| compound | system | functional | remark | result |
|---|---|---|---|---|
| O2(ads) → 2 O(ads) on Ru(0001) with 5.9 preadsorbed O atoms per nm² | lateral cell area: 1.02 nm² | harmonic transition-state theory on RPBE//rev-vdW-DF2 | any barrier to entering the layer is left out; no saddle, as the path falls straight to the products | log10 of the reaction probability per collision from the gas (300 °C, if the layer doesn't block it) 0.0 |
| additional ruthenium atom in the amorphous Al3O3N matrix | for q = 0, averaged over cells with only the lowest-energy site of each counted | PBEsol on r2SCAN geometries | not checked against measurements; a learned potential made the glass | solution energy (against bulk Ru) 4.22 eV; solution energy (against a free Ru atom) -3.55 eV |